Simulation summary

In2GeSiO7 (Cm), uniaxial strain ∥ [100]: -3%, transverse dimensions constant by PBEsol => avg. NN distance rNN 1.757 Å, shortest In nearest-neighbour distance 2.069 Å, distance from In to its farthest first-shell neighbor 2.260 Å